First-principles data

formula, space group, case, functional, remark, result, lab value
La6NO5, C2/m, "Sr substituting for La (site 1 of 2), 1 in 18", HSE06 hybrid DFT, -, electronic DOS in a window of about ±0.4 eV centered on the Fermi energy 0.310 states/eV per atom, -
tetragonal CuCaBN, P4/nmm, "point defect Pb_Ca, 1/8 substitution", r²SCAN+SOC, -, electronic DOS in a window of about ±0.4 eV centered on the Fermi energy 0.252 states/eV per atom, -
orthorhombic Ir₆La₂SrSi₆, Fmmm, -, N12, -, electronic DOS in a window of about ±0.4 eV centered on the Fermi energy 0.372 states/eV per atom, -
rhombohedral Mo₁₅Sr, R-3m, near configuration, r²SCAN+D3(BJ)-ATM, -, electronic DOS in a window of about ±0.4 eV centered on the Fermi energy 0.594 states/eV per atom, -
orthorhombic GaLa₂Te, Cmcm, "point defect Cd_Ga, 1/8 substitution", GGA-PBEsol, -, electronic DOS in a window of about ±0.4 eV centered on the Fermi energy 0.848 states/eV per atom, -
cubic Cr₇Ge, Im-3m, pair in the far arrangement, MS-PBEl, doubtful, electronic DOS in a window of about ±0.4 eV centered on the Fermi energy 0.492 states/eV per atom; spin polarization near E_F -76.06 %; total magnetization of the cell 4.243 μ_B; largest local spin magnetic moment μ_spin 2.355 μ_B, -
Zr3S, P1, "neutral S interstitial, 32-atom cell", r2SCAN meta-GGA, -, electronic DOS in a window of about ±0.4 eV centered on the Fermi energy 0.713 states/eV per atom, -
hexagonal PtFe₃, P6₃/mmc, -, GGA-PBEsol, -, electronic DOS in a window of about ±0.4 eV centered on the Fermi energy 1.290 states/eV per atom; spin polarization near E_F -26.88 %; largest local spin magnetic moment μ_spin 2.622 μ_B, "PtFe3 (ordered fcc, Pm-3m): ordered moment 2.7 μB (for Fe)"
monoclinic AgNiLa₂, P2₁/m, "point defect Ag_La⁰ (next to 3 Ag and 4 Ni), periodic cell with 32 atoms", vdW-DF2, -, electronic DOS in a window of about ±0.4 eV centered on the Fermi energy 0.901 states/eV per atom, -
Zr6BiSb, Pm-3, "Ag substituting for Bi, 1 in 4", r²SCAN+SOC, -, electronic DOS in a window of about ±0.4 eV centered on the Fermi energy 1.190 states/eV per atom, -
orthorhombic In₂Zn₃Ge₃N₈, Cmm2, "point defect V_N⁰ (next to 3 Ge and 1 In), periodic cell with 32 atoms", GGA-PBEsol, -, electronic DOS in a window of about ±0.4 eV centered on the Fermi energy 0.163 states/eV per atom, -
tetragonal CuPdPtHf, I-4m2, "point defect Pd_Pt⁰, periodic cell with 32 atoms", GGA-PBEsol, -, electronic DOS in a window of about ±0.4 eV centered on the Fermi energy 0.352 states/eV per atom, -